Crystal  Space group  System  Functional  Remark  Result
cubic yttria  -  Sc substitutional on Y (Sc_Y), charge +1, spin 1/2, on the Y site with 6 O at a mean 2.28 Å, about C1 symmetry, nucleus: O with 4 Y at 2.23 to 2.34 Å, 3.06 Å from the atom with the most spin  r²SCAN on HSE06 geometries  -  ¹⁷O quadrupole coupling constant 0.84 MHz; ∫(ρ↑ − ρ↓) dV over the atom's Voronoi cell 0.029 electrons
heavily In-doped Si3Ge (P-4m2) with 3.12% substitution on the Ge sublattice (3.8×10²⁰ cm⁻³)  -  ordered alloy supercell, periodic charge-neutral doping, pristine r2SCAN lattice constants, SOC not included  LAK on r²SCAN geometries  the same calculation in HSE06 missed its lab check  m_opt (pristine host, rigid-band model, equal hole density) 0.340 m_e; unscreened Drude plasma frequency of the pure host with equivalent rigid-band hole doping 1.24 eV
monoclinic HfO2  P21/c  Lu on Hf's site next to Zr on Hf's site, charge -1, atom: Lu with 7 O at 2.15 to 2.33 Å, part of the defect  HSE06 ΔSCF on r²SCAN geometries  such values missed their lab check, which had only other elements  Lu 4d XPS chemical shift vs. Lu on the Hf site (q = -1) 0.03 eV
layered hexagonal (held flat) Al0.75Sc0.25N with Zn on 4.17% of the cation sites and Zr on 4.17% of the cation sites  -  stress-free, one quasi-random Al32Sc12Zr2Zn2N48 cell  LDA  not checked against measurements  relative energy (wurtzite phase = 0) 54.0 meV per formula unit
a-InGaO (In:Ga = 2:1)  -  O atom (neighbours Ga at 1.88 Å (which has 5 O), In at 2.11 Å (6 O), In at 2.11 Å (6 O); 3.14 Å from the defect) at interstitial H (charge -1; as H on metal; nearest metals In at 1.8 Å, Ga at 2.5 Å, Ga at 2.8 Å, Ga at 2.9 Å and Ga at 3.0 Å)  LAK ΔSCF on r²SCAN geometries  not checked against measurements; a learned potential made the glass; usually not the lowest form at this charge; includes a lasting rearrangement of the glass; without the cell's charged background, about 0.2 eV higher per unit of positive charge  oxygen 1s core-level binding energy minus its mean value in the film without defects -0.44 eV
Si–N bond-breaking reaction between H3PO4 and SiF3-NHSi(NH2)3 (silicon nitride in the cluster approximation) under aqueous conditions  -  3 extra explicit H2O, [etchant] = 1 M, associative pathway  ωB97M-V/SMD//B3LYP-D4  this method missed its lab check; ωB97M-V's Si-N barriers are far below those from measured etch rates  gas-phase ΔEel part of the activation Gibbs energy at 25 °C 38.1 kJ mol⁻¹; solvation contribution to the Gibbs free energy of activation (implicit solvent, 25 °C) 5.4 kJ mol⁻¹; ZPE correction to the activation free energy at 25 °C -11.1 kJ mol⁻¹; thermal enthalpy part of the Gibbs energy barrier at 25 °C -2.7 kJ mol⁻¹; entropic contribution (−TΔS‡) to the Gibbs free energy of activation at 25 °C 6.2 kJ mol⁻¹
amorphous In-Ga oxide (In:Ga = 1:5)  -  O atom (of a hydroxyl; neighbours Ga at 1.86 Å (which has 4 O), Ga at 1.96 Å (5 O); H at 0.982 Å; 0.98 Å from the defect) at interstitial H (charge +1; as a hydroxyl; nearest metals Ga at 2.3 Å, Ga at 2.4 Å, Ga at 2.5 Å, Ga at 2.8 Å and Ga at 3.4 Å), 1 eV broadening, energy scale calibrated to ZnO's measured peak  LAK with a full core hole on r²SCAN geometries  not checked against measurements; a learned potential made the glass; includes a lasting rearrangement of the glass  height of the only peak in the O K-edge absorption cross-section 1.36 Mb
CHOH/Ir(111) with 1.9 acac nm⁻² preadsorbed  -  1.61 nm² cell, acac: acetylacetonate  optB88-vdW//rev-vdW-DF2  the same calculation in rev-vdW-DF2 missed its lab check on clean surfaces  formation energy relative to CH4(g), H2O(g) and H2(g) 0.93 eV